When Pb4HgSTe4 [I4mm] is calculated with r²SCAN+rVV10, the volume is 32 Å^3/atom.